First-principles data

Calculations on an O atom (bonded to 1 Ga and 3 Zn; 2.84 Å from the defect) at interstitial H (charge -1; as H on metal; nearest metals Ga at 1.6 Å, Zn at 2.1 Å, Ga at 2.9 Å, Zn at 3.0 Å and Zn at 3.3 Å) in amorphous GaZnO_x (Ga/Zn = 1/1) with r2SCAN meta-GGA (remark: not checked against measurements; a learned potential made the glass; usually not the lowest form at this charge; without the cell's charged background, about 0.2 eV higher per unit of positive charge; with the core hole its sign may differ) yield an initial-state O 1s core-level binding energy shift relative to the O average in the defect-free film of 0.60 eV and an initial-state O 1s core-level binding energy shift relative to the same atom in the defect-free structure of 0.06 eV.
Calculations on the first TS in HF-mediated Si-Si bond cleavage of the silicon cluster Si(OH)₃-Si(SiH₃)₃ in water (3 further explicit waters, etchant at 1 mol/L, associative path; at this point: Si-F forms) with ωB97M-V/SMD//B3LYP-D4 yield a WBI of the Si–Si bond to the leaving group of 0.85, a partial charge on the central Si from IAO population analysis of 1.59 e, an IAO charge on the leaving Si of -0.26 e and a Wiberg index of the developing Si···F bond of 0.21.
Calculations on a surface Si atom (bonded to 3 Si, and to W of the adsorbate; 0.2 Å below the adsorbate-free surface's top heavy atom; one of 2 alike) beside reacted WCl5 (split into Cl3W (on Si) and 2 × Cl (on Si)) on adsorbate-free Si(100) with buckled Si-Si dimers in a p(2×2) arrangement (coverage 0.85 per nm²) with r²SCAN on r²SCAN+rVV10 geometries (remark: other products may be lower) yield a ground-state QTAIM charge of Si of -0.04 e and a final-state Bader charge of Si, including the core-hole charge of -1.14 e.
With optB88-vdW//rev-vdW-DF2, we obtain for H–P bond cleavage in adsorbed PH, leaving H* and P*, on NiAl(100) with Al termination (remark: the same calculation in rev-vdW-DF2 missed its lab check) a barrier height from the adsorbed reactant to the transition state of 0.74 eV.
Calculations on an Os_Si center in 4H-SiC (4H polytype, charge +1, spin 1/2, on the quasi-cubic site of Si, about Cs symmetry, nucleus: C with 4 Si at 1.87 to 1.89 Å, 4.38 Å from the atom with the most spin, mean of 2 alike) with HSE06 hybrid DFT yield a smallest-magnitude principal value of the ¹³C hyperfine tensor of 1.26 MHz, a ¹³C hyperfine tensor eigenvalue with the second-largest absolute value of 1.36 MHz, a largest-magnitude principal value of the ¹³C hyperfine tensor of 3.92 MHz and a part of the ¹³C hyperfine constant a_iso due to core-electron spin polarization of -0.77 MHz.
Calculations on the protolytic elimination of H₂ from AlH(CH₃)₂ + CH₃CH₂OH to form Al(CH₃CH₂O)(CH₃)₂ in the gas phase with r²SCAN-D4//ωB97X-D3(BJ) yield an enthalpy change of the reaction at 298 K of -140.0 kJ mol⁻¹.
Calculations on MgZnO2 (Pmc21) with Ga on 12.5% of the Mg sites (2.6×10²¹ cm⁻³) (ordered alloy, periodic array of neutral dopants, at the undoped r2SCAN lattice, no spin-orbit coupling) with LAK on r²SCAN geometries (remark: the same calculation in HSE06 missed its lab check) yield an electron optical effective mass along a from the rigid bands of the pristine host at equal carrier density of 0.587 m_e, a m_opt,b of the pristine host under rigid-band electron doping to the same carrier concentration of 0.606 m_e and a free-carrier optical mass for light polarised along c (rigid-band host, equal electron concentration) of 0.596 m_e.
With HSE06 hybrid DFT, we obtain for an O vacancy holding one H (charge 0; as H on metal; the missing O was bonded to 4 Zn; nearest metals Zn at 1.9 Å, Zn at 1.9 Å, Zn at 2.2 Å, Zn at 2.7 Å and Zn at 2.9 Å) in amorphous Ga-Zn oxide (Ga:Zn = 1:5) (remark: not checked against measurements; a learned potential made the glass; it may ionize in a larger cell) an energy with respect to the mean of the two adjacent charge states (positive means this state is never stable) of 0.58 eV.
With rev-vdW-DF2, we obtain for an ordered monolayer of the phosphonic acid C18H39O3P (R-PO(OH)2 → RPO3H* + H*, R = octadecyl, H* on a surface anion) on uncovered (0001) surface of the hexagonal phase of La₂O₃ (4.99 molecules per nm², 2 per cell) (remark: this kind of calculation missed its lab check; such changes were mostly too negative; protons moved, so the layer isn't quite the equation's product; includes a rearrangement of the surface) a work function change upon coating (vacuum level shift, no band bending) of 0.20 eV.
With LAK on r²SCAN geometries, we obtain for an O atom (bonded to 3 In and 1 Zn; 2.76 Å from the defect) at an O vacancy holding one H (charge -1; as H on metal; the missing O was bonded to 4 In; nearest metals In at 1.7 Å, In at 2.4 Å, In at 2.5 Å, In at 2.5 Å and Zn at 2.8 Å) in amorphous InZnO_x (In/Zn = 2/1) (remark: such values missed their lab check; a learned potential made the glass; it may ionize in a larger cell; metals trap two of the electrons, and in HSE06 such forms are almost never as stable as charge +1; includes a lasting rearrangement of the glass) a nuclear quadrupole coupling constant C_Q of ¹⁷O of -1.74 MHz.
With HSE06 (relaxed in HSE06), we obtain for interstitial H in amorphous In-Si-O with an In/Si atomic ratio of 5/1 (mean over sites) (remark: a learned potential made the glass; not checked against measurements; leaves out levels buried in the valence band, so may be too shallow; some of its traps are shallow in r2SCAN, and may ionise in a larger cell) a filled KS level relative to the conduction band edge, charge state -1, as a hydroxyl next to two trapped electrons of -0.86 eV.
With LAK on r²SCAN geometries, we obtain for the 84 O atoms in amorphous GaZnO_x (Ga/Zn = 1/2) (defect-free, quenched sample 5) (remark: such values missed their lab check; a learned potential made the glass) an absolute oxygen-17 quadrupolar coupling C_Q averaged over all oxygen atoms of 3.39 MHz, a mean absolute ¹⁷O quadrupolar coupling constant C_Q over the 43 sites coordinated by 3 metal atoms of 4.38 MHz and a mean absolute ¹⁷O quadrupolar coupling constant C_Q over the 40 sites coordinated by 4 metal atoms of 2.37 MHz.
Calculations on the elementary step WF₆* → WF₅* + F* on the Si termination of tetragonal WSi₂(112) at 4.8 nm⁻² I precoverage (1.24 nm² cell) with harmonic transition-state theory on optB88-vdW//rev-vdW-DF2 (remark: the same calculation in rev-vdW-DF2 missed its lab check on clean surfaces' barriers; the surface itself rearranges; the layer rearranges into a higher form than its reference, and a lower one may exist; the barrier may be far too high, as the top wasn't joined to the reactant; no saddle, as the path falls straight to the products; may be too fast, as any rise to the separated fragments isn't counted) yield a log10(kf/s⁻¹) at 200 °C of 4.1, a log10(kf/s⁻¹) at 300 °C of 5.4, a log10(kf/s⁻¹) at 400 °C of 6.4 and a log10(reaction probability per collision from the gas) at 300 °C, site blocking by the layer ignored of -7.4.
With optB86b-vdW on r²SCAN geometries, we obtain for a Rhᵢ center in Mo₂C (Pbcn) (remark: not checked against measurements) a heat of solution of Rh from bulk rhodium of 4.81 eV.
With DFT-LDA, we obtain for layered hexagonal (held flat) AlN with Mg on 25% of the cation sites and V on 12.5% of the cation sites (stress-free, one quasi-random Al30Mg12V6N48 cell) (remark: not checked against measurements) a ΔE relative to wurtzite of 27.1 meV per formula unit.
Calculations on Cl migration by the interstitial mechanism in zinc-blende ZnS (F-43m) (path: the lowest for long-range travel, charge -1) with r2SCAN meta-GGA (remark: it may have changed its form; not checked against measurements) yield an Em at +2% biaxial (001) in-plane strain, most favourable orientation of 0.404 eV.
Calculations on Sb on Ge's site next to a vacancy of Ge in diamond-cubic Ge (Fd-3m) (at the measured lattice, charge -2, spin 1/2, about Cs symmetry, nucleus: Sb with 3 Ge at 2.64 to 2.65 Å, part of the defect, 3.37 Å from the atom with the most spin) with DD-PBE0 on HSE06 geometries (remark: probably depends on the cell's size) yield a CQ(¹²¹Sb) of 152 MHz and a local spin population from Voronoi analysis of 0.007 electrons.
With PBEsol on r²SCAN geometries, we obtain for vacancy-mediated migration of Bi in Ni₃Si (Pm3̄m) (starting from Bi on Ni's site and a vacancy of Ni, whose lowest pair has Bi moved to Si's site) (remark: not checked against measurements; an upper bound; activation energies built on it missed their lab check) a migration barrier in all three dimensions of 2.34 eV and a highest transition-state energy among the impurity hops, referenced to the ground-state impurity–vacancy complex of 1.36 eV.
Calculations on a surface Mo atom (bonded to 2 O and 10 Mo, and to Co of the adsorbate; 1.0 Å below the adsorbate-free surface's top heavy atom) beside reacted dicobalt hexacarbonyl tert-butylacetylene (rearranged) on Mo(110), with half a layer of O in threefold hollows (2×1) (coverage 0.55 per nm²) with RPBE ΔSCF on r²SCAN+rVV10 geometries (remark: its lab check passed, but had no case like this; other products may be lower) yield a Mo 3d5/2 binding energy (referenced to the Fermi level, calibrated to one measured line) of 228.22 eV and an EB(Mo 3d5/2) − EB(substrate Mo 3d5/2) of 0.33 eV.
With r²SCAN ΔSCF on r²SCAN+rVV10 geometries, we obtain for a surface Ta atom (bonded to 10 Ta, and to O of the adsorbate; level with the adsorbate-free surface's top heavy atom; one of 5 alike) beside reacted O3 (split into 3 × O (on Ta)) on pristine Ta(110) (coverage 0.81 per nm²) (remark: other products may be lower) a Ta 4f7/2 binding energy (referenced to the Fermi level, calibrated to one measured line) of 22.34 eV, an EB(Ta 4f7/2) − EB(substrate Ta 4f7/2) of 0.77 eV, a Ta 4f7/2 core-level shift excluding final-state screening, relative to the same line of the substrate of 0.84 eV and a final-state term of ΔEB(Ta 4f7/2) relative to the substrate peak of -0.07 eV.
With r²SCAN ΔSCF on r²SCAN+rVV10 geometries, we obtain for a surface Hf atom (bonded to 6 O, and to N of the adsorbate; 1.1 Å below the adsorbate-free surface's top heavy atom) beside intact adsorbed HNMe2 on hydroxylated monoclinic HfO₂ (001) facet with 7.6 μ-OH groups per nm² (coverage 0.95 per nm²) (remark: its lab check passed, but had no case like this; less sure for a transition metal in a compound) an EB(Hf 4f7/2) − EB(substrate Hf 4f7/2) of -0.02 eV, a Hf 4f7/2 core-level shift excluding final-state screening, relative to the same line of the substrate of -0.17 eV and a final-state term of ΔEB(Hf 4f7/2) relative to the substrate peak of 0.15 eV.
Calculations on oxygen vacancy with incorporated nitrogen near the interface between amorphous SiO₂ and the amorphous InGaZnO₄ beneath it (2.2 Å into the amorphous InGaZnO4 from interface 2) with r2SCAN meta-GGA (remark: one site in one model; the defect moves or rebonds away from this site; an unsure charge correction; a lower structure may be missing; the passivant doesn't stay bonded at the defect; includes a wider rearrangement of the stack; not checked against measurements) yield a binding energy of N relative to a free N atom (positive if bound), Fermi level at the VBM of amorphous InGaZnO₄ of 5.50 eV and an energy released on binding a free N atom, with the Fermi level at mid-gap of amorphous InGaZnO₄ of 3.36 eV.
With r2SCAN meta-GGA, we obtain for a Ga atom (bonded to 4 O; 3.05 Å from the defect) at an O vacancy (charge 0; the missing O was bonded to 2 In and 1 Ga; nearest metals In at 1.7 Å, In at 1.9 Å, Ga at 2.6 Å, Ga at 3.1 Å and Ga at 3.4 Å) in non-crystalline In–Ga–Zn oxide with [In]:[Ga]:[Zn] = 3:2:1 (remark: not checked against measurements; a learned potential made the glass; with the core hole its sign may differ) an initial-state Ga 1s core-level binding energy shift relative to the Ga average in the defect-free film of 0.07 eV and an initial-state Ga 1s core-level binding energy shift relative to the same atom in the defect-free structure of 0.05 eV.
Calculations on Cd-Te bond breaking by HF(aq) in CdTe modeled as a Cd(OH)(H₂O)₂-TeH cluster (3 further explicit waters, etchant at 1 mol/L, a path on which the metal first binds the new group) with ωB97M-V/SMD//B3LYP-D4 (remark: this method missed its lab check; the metal has fewer neighbors than in many solids, so may react far more easily than its film; the metal may hold too few waters; ωB97M-V's barriers on metals are below measured ones) yield a gas-phase electronic contribution to ΔG‡ at 25 °C of 98.0 kJ mol⁻¹, a continuum solvation contribution to ΔG‡ at 25 °C of -29.0 kJ mol⁻¹, a vibrational zero-point term in the activation Gibbs energy at T = 25 °C of -4.4 kJ mol⁻¹, a thermal contribution to the activation enthalpy (excluding zero-point energy) at 25 °C of -0.4 kJ mol⁻¹ and a −TΔS contribution to ΔG‡ at 25 °C of 1.5 kJ mol⁻¹.
Calculations on an O atom (of a hydroxyl; neighbours Ga at 1.88 Å (which has 5 O), Zn at 2.01 Å (3 O); H at 0.969 Å; 0.97 Å from the defect) at interstitial H (charge -1; as a hydroxyl; nearest metals Ga at 2.4 Å, Zn at 2.5 Å, Zn at 3.1 Å, Ga at 3.1 Å and Zn at 3.2 Å) in amorphous GaZnO_x (Ga/Zn = 2/1) with r2SCAN meta-GGA (remark: such values missed their lab check; a learned potential made the glass; it may ionize in a larger cell; metals trap two of the electrons) yield a nuclear quadrupole coupling constant C_Q of ¹⁷O of -6.96 MHz and an EFG asymmetry parameter η of 0.78.
Calculations on the reaction Si2H6* → 2 SiH3* on Ni/Si-terminated NiSi(010) (axes b < a < c) with rev-vdW-DF2 yield a Si···Si distance in the TS, breaking bond of 3.28 Å, an absolute value of the transition-state imaginary frequency, frozen slab of 122 1/cm, a net atomic Bader charges summed over the adsorbate in the transition state of 0.11 e and a ZPE correction to the forward barrier of -0.02 eV.
Calculations on the As_N–Fe_Ga complex in wurtzite GaN (P6₃mc) (charge +2, spin 5/2, about Cs symmetry, nucleus: Ga with 4 N at 1.93 to 1.96 Å, 3.29 Å from the atom with the most spin, mean of 2 alike) with HSE06 hybrid DFT (remark: a state with opposed spins is lower; not HSE06's ground state; the isotropic part lacks core polarization) yield a ⁶⁹Ga principal hyperfine coupling constant (smallest in magnitude) of 4.63 MHz, a gallium-69 hyperfine parameter along the principal axis of second-strongest coupling of 5.16 MHz and a ⁶⁹Ga A-tensor eigenvalue of largest magnitude of 8.43 MHz.
Calculations on Co(acac)3 adsorbed on Co/Si-terminated CoSi(100) precovered with 10.2 H per nm² (1.56 nm² cell, acac: acetylacetonate) with rev-vdW-DF2 yield a q_ads (Bader) of 0.03 e, a ΔΦ (after minus before adsorption) of -0.45 eV and a maximum harmonic vibrational wavenumber of the adsorbate of 3116 1/cm.
Calculations on the recoil ejection of O from the surface of bare α-Al2O3(1-102) (kick along the outward normal to the O atom, which has 4 O-Al bonds to the surface and lies 0.92 Å below the highest atom, 1.22 nm² cell at 0 K, one trajectory after a recoil of 13.66 eV) with r²SCAN molecular dynamics yield a force on oxygen directed back towards the surface at 42.47 fs of 1.77 eV/Å, a force on oxygen directed back towards the surface at 54.51 fs of 1.20 eV/Å, a force on oxygen directed back towards the surface at 67 fs of 0.76 eV/Å, a force on oxygen directed back towards the surface at 84.7 fs of 0.43 eV/Å and a force on oxygen directed back towards the surface at 105.7 fs of 0.22 eV/Å.
Calculations on the reactant complex of the gas-phase ligand exchange ScH2Br + BH3 → ScH3 + BH2Br (singlet) with ωB97M-V//ωB97X-D3(BJ) (remark: not checked against measurements) yield a H_rel (298 K, separated reactants as zero) of -241.8 kJ mol⁻¹.
With PBE0-D3(BJ) on r²SCAN+rVV10 geometries, we obtain for one Ne atom in HfAl₂O₅ in non-crystalline form (at one cell's lowest site, centred 2.23 Å from the nearest atom of the undisturbed glass, closest contact Ne to O 2.37 Å) (remark: not checked against measurements; a learned potential made the glass) a solution energy (relative to the free gas, negative if bound) of 0.76 eV.
With rev-vdW-DF2, we obtain for an ordered monolayer of the phosphonic acid C18H39O3P (R-PO(OH)2 → RPO3H* + ½ H2, R = octadecyl) on pristine Al(111) (4.84 molecules per nm², 1 per cell) (remark: this kind of calculation missed its lab check; such changes were mostly too negative; a thicker slab binds a little more weakly) a Φ_coated − Φ_uncoated of -2.10 eV.